formula	system	theory	remark	result
β-Si3N4(0001) (OH: 6.0 nm⁻², NH: 6.0 nm⁻²)	etch step (*N)2(*NH)SiF + HCl(g) → (*N)(*NH)SiClF + *NH (HCl breaking the Si-N back bond (to *N)), 1.50 nm² cell	r²SCAN+rVV10	one edge is a state of the slab's back; the surface is metastable, as it has a lower form	highest occupied level of the slab (before the step, relative to vacuum) -6.56 eV; lowest unoccupied level of the slab (before the step, relative to vacuum) -1.94 eV
(2×1) Si0.5Ge0.5(100) with one hydrogen atom chemisorbed on each atom of the surface dimers	etch step (*Si)Ge(OH)3 + H2O(g) → *SiH + Ge(OH)4(g) (H2O breaking the last Ge-Si back bond; once the site has reacted with 2 H2O), at the Ge that starts bonded to O at 1.78, O at 1.79, O at 1.80 and Si at 2.39 Å, whose 2.39 Å bond breaks, 1.22 nm² cell	r²SCAN+rVV10	its k-points omit Γ, so the gap may be too wide; one random arrangement of the alloy	highest occupied level of the slab (before the step, relative to vacuum) -5.00 eV; lowest unoccupied level of the slab (before the step, relative to vacuum) -3.21 eV
Si(110) with a single hydrogen atom chemisorbed on each first-layer silicon atom	etch step (*Si)(*SiH)SiF2 → the surface without it + SiF2(g) (SiF2 leaving; once the site has reacted with 1 HF), 1.25 nm² cell	r²SCAN+rVV10	its k-points omit Γ, so the gap may be too wide	highest occupied level of the slab (before the step, relative to vacuum) -5.50 eV; lowest unoccupied level of the slab (before the step, relative to vacuum) -3.45 eV; highest occupied level of the slab (after the step, with any gaseous product gone, relative to vacuum) -5.33 eV
amorphous SiO2 with 4.1 OH per nm²	inhibitor layer of (dimethylamino)dimethyl(octyl)silane (bound by SiMe2(nOct)(NMe2) + H* → SiC10H23* + C2H7N), 1.45 nm² cell, 0.7 molecules per nm²	r²SCAN+rVV10	one patch of a glass that a learned potential made; the slab has a lower form	highest occupied level of the slab (relative to vacuum) -6.92 eV; lowest unoccupied level of the slab (relative to vacuum) -1.79 eV
clean p(2×2)-reconstructed Ge(100) surface with asymmetric (buckled) dimers after uptake of 1.6 H atoms/nm²	1.28 nm² cell	r²SCAN+rVV10	this method missed its lab check on level shifts	highest occupied level of the slab (relative to vacuum) -4.97 eV; lowest unoccupied level of the slab (relative to vacuum) -4.49 eV
fluorinated α-Al2O3(0001), with 5.1 terminal F and 5.1 bridging F per nm²	etch step *AlF2 + HF(g) → *AlF2-F + H (on 1 O) (HF splitting its H-F bond), 1.37 nm² cell	r²SCAN+rVV10	-	highest occupied level of the slab (before the step, relative to vacuum) -10.28 eV; lowest unoccupied level of the slab (before the step, relative to vacuum) -3.75 eV; change in the cell's outward dipole (at the transition state, from the surface before the step) 0.09 e Å
HfF4 (100) surface	1.52 nm² cell	HSE06-D3(BJ)//r²SCAN+rVV10	-	highest occupied level of the slab (relative to vacuum) -11.99 eV; lowest unoccupied level of the slab (relative to vacuum) -4.38 eV
H/Si(110)	neutral Al atom on Si's site, 1.25 nm² cell	r²SCAN+rVV10	its k-points omit Γ, so the gap may be too wide	highest occupied level of the slab (with Al in the top atomic layer, without that site's H, relative to vacuum) -4.94 eV; lowest unoccupied level of the slab (with Al in the top atomic layer, without that site's H, relative to vacuum) -3.49 eV
amorphous Ta2O5 with 4.7 OH/nm²	inhibitor layer of trimethoxy(propyl)silane (bound by Si(nPr)(OMe)3 + H* → SiC5H13O2* + CH4O), 1.27 nm² cell, 0.8 molecules per nm²	r²SCAN+rVV10	one patch of a glass that a learned potential made; the slab has a lower form	highest occupied level of the slab (relative to vacuum) -6.43 eV; lowest unoccupied level of the slab (relative to vacuum) -2.67 eV
GaN(10-10) with coadsorbed OH (one on each surface Ga) and H (one on each surface N)	etch step *Ga + *OH + HBr(g) → *Ga-Br + H2O(g) (HBr turning OH into H2O), 0.99 nm² cell	r²SCAN+rVV10	-	highest occupied level of the slab (before the step, relative to vacuum) -6.52 eV; lowest unoccupied level of the slab (before the step, relative to vacuum) -3.64 eV; highest occupied level of the slab (after the step, with any gaseous product gone, relative to vacuum) -6.79 eV; lowest unoccupied level of the slab (after the step, with any gaseous product gone, relative to vacuum) -3.90 eV
SrF2 (111) surface	1.29 nm² cell	r²SCAN+rVV10	-	highest occupied level of the slab (relative to vacuum) -8.15 eV; lowest unoccupied level of the slab (relative to vacuum) -0.95 eV
H-covered AlN(0001)-2×2 with N adatoms	neutral Ga atom on Al's site, 1.00 nm² cell	r²SCAN+rVV10	its k-points omit Γ, so the gap may be too wide	highest occupied level of the slab (with Ga in the third atomic layer, relative to vacuum) -6.34 eV; lowest unoccupied level of the slab (with Ga in the third atomic layer, relative to vacuum) -2.12 eV; highest occupied level of the slab (with Ga in the fifth atomic layer, relative to vacuum) -6.34 eV; lowest unoccupied level of the slab (with Ga in the fifth atomic layer, relative to vacuum) -2.00 eV